DFT results

## a shorted capacitor of polar (Pca21) Hf0.5Zr0.5O2 (001) between Pt(110) electrodes, 8 cation planes thick, ordered alloy, fcc Pt strained to fit the film, abrupt single-domain model, polarization counted from cubic fluorite, at the interface that the polarization points toward
r2SCAN+rVV10 results
remark: not checked against measurements; the electrode is strained by up to 5.7%; an electrode reconstructed; the film reconstructed here
areal density of contacts from the film's Zr to the electrode's Pt: 12.6 per nm²
shortest length of contacts from the film's Zr to the electrode's Pt: 2.66 Å
mean length of contacts from the film's Zr to the electrode's Pt: 3.18 Å